GGA-PBEsol run on Ir3Te4Se4 in P-1, P substituting for Se (3-fold site), 1 in 12 finished: substitution energy = 0.18 eV
DFT-LDA run on In2Bi in P6_3/mmc, No. 194, (10-10) surface, thickness t = 9.5 Å finished: work function = 4.19 eV
r2SCAN meta-GGA run on ordered Cs0.75K0.25Cl0.5I0.5 in I4/mmm, No. 139 finished: formation energy = -1.99 eV per atom
GGA-PBE run on Li2HfWO6 in R3, neutral Li interstitial, 40-atom cell (remark: doubtful) finished: net spin moment of the cell = 0.190 μB, largest spin moment on one atom = 0.058 μB
PBEsol+D3(BJ) run on δ-gallium selenide in P6_3mc, No. 186, two-dimensional crystal, 3-layer stack finished: electron affinity = 4.03 eV [experiment: GaSe (phase not stated): electron affinity = 3.35 eV]
GGA-PBE run on NiFe in R-3m, No. 166, (10-10) surface, thickness t = 4.4 Å finished: net magnetic moment = 1.80 μB per atom
rev-vdW-DF2 run on WO2 (tungsten dioxide) in P6_3/mmc, No. 194, neutral native oxygen interstitial, cell size N_atoms = 24 finished: largest shift of a host atom = 0.860 Å
GGA-PBE run on L10 NiMn, (110) surface, thickness t = 6.1 Å finished: mean distance to the nearest neighbour = 2.481 Å, distance between the film's outermost nuclei = 4.170 Å, shortest distance between two atoms = 2.429 Å
PBE+D3 run on MgZn3O4 in P-43m, Cu substituting for Zn, 16.7% Cu finished: net spin moment of the cell = 1 μB, largest spin moment on one atom = 0.758 μB
GGA-PBEsol run on Mn3SeTe2 in P-3m1, No. 164, neutral manganese antisite on the tellurium site, 24-atom supercell, referenced to the pure elements (remark: doubtful) finished: formation energy = 2.13 eV
GGA-PBEsol run on ordered Ga0.5Al0.5As0.75Sb0.25 in R3m, No. 160, neutral arsenic vacancy (next to 4 Al), cell size N_atoms = 32 (remark: doubtful) finished: net spin moment of the cell = 0.086 μB, largest spin moment on one atom = 0.005 μB
DFT-LDA run on IrRhPd2 in C2/m, No. 12, (010) surface, thickness t = 8.1 Å finished: work function = 4.91 eV